r2SCAN+D3(BJ) run on C6H12N2PdS4 (space group P-1), biaxially strained by -1% in the (100) plane (remark: doubtful) finished: m_e* = 5.33 mₑ
r2SCAN+D3(BJ) run on YBrClI (space group P-1), [010] axis strained uniaxially by -1% (remark: doubtful) finished: m_e* = 1.31 mₑ
DFT (PBEsol) run on Al2SSe2 (space group I4_1md), ε = -3.6% along [110], all other strain components zero finished: m_e* = 0.39 mₑ
r2SCAN meta-GGA run on Na6Si2O7 (space group P2/c), biaxially strained by +1% in the (001) plane finished: m_e* = 0.49 mₑ
r2SCAN meta-GGA run on iodide of Millon's base (Hg2NI), with the lattice vectors of Hg2NBr finished: m_e* = 0.23 mₑ
r2SCAN meta-GGA run on In2Al3AsSb4 (space group R3m) (remark: doubtful: the gap is so narrow that the bands may be inverted) finished: m_e* = 0.06 mₑ
TASK run on SrO (space group Pm-3m), at 5 GPa finished: m_e* = 0.52 mₑ; vs expt.: SrO (Fm-3m) at ambient pressure: electron mass = 0.77 m_e (polaron, Hall mobility)
r2SCAN meta-GGA run on KAsHf2O6 (space group Amm2) finished: m_e* = 1.25 mₑ
DFT (PBEsol) run on SnPbMg2Se2Te2 (space group P3m1) finished: m_e* = 0.31 mₑ
DFT-LDA run on beta-oxygen (O) finished: m_e* = 2.48 mₑ
HSE06 hybrid DFT run on K2BaSnI6 (space group R3), P = 2 GPa finished: m_e* = 1.10 mₑ
DFT (PBEsol) run on BaHfNb2O8 (space group P-3m1) finished: m_e* = 0.96 mₑ
r2SCAN meta-GGA run on Cs2GeClBr5 (space group I4mm) finished: m_e* = 0.47 mₑ
HSE06+D3 run on γ-GaSe (space group R3m), +1.5% uniaxial strain along [11-20], other dimensions held finished: m_e* = 0.15 mₑ; vs expt.: unstrained GaSe (hexagonal, P63/mmc): electron mass = 1.6 m_e (along c)
DFT-LDA run on Ba2SrS3 (space group P-3m1) finished: m_e* = 0.40 mₑ
DFT-LDA run on C3H9ClSi (space group P2_1/m), strained +3.6% in shear between [001] and [010] finished: m_e* = 0.54 mₑ
DFT (PBEsol) run on Ca4SnTe5 (space group I4/mmm), at 4.5 GPa finished: m_e* = 0.32 mₑ
DFT (PBEsol) run on Sr2P2O5 (space group Immm) (remark: doubtful: the gap is so narrow that the bands may be inverted) finished: m_e* = 1.51 mₑ
DFT-LDA run on C6H2B2Cl2O4 (space group P-1) finished: m_e* = 1.75 mₑ
HSE06 hybrid DFT run on MgBe3Se4 (space group P-43m), biaxially strained by -1.5% in the (001) plane finished: m_e* = 0.40 mₑ
DFT (PBEsol) run on YAgSe2 (space group C2/m), biaxially strained by +3% in the (100) plane (remark: doubtful) finished: m_e* = 0.19 mₑ
HSE06+D3 run on C16H11BrO (space group P2_1/c), P = 3 GPa (remark: doubtful) finished: m_e* = 4.72 mₑ
r2SCAN+D3(BJ) run on WMo2Se6 (space group P-6m2), -3% biaxial strain in the (0001) plane finished: m_e* = 0.49 mₑ
mBJ run on Mg6SSeTe4 (space group P3m1), strained +3.38% in shear between [0001] and [11-20] finished: m_e* = 0.34 mₑ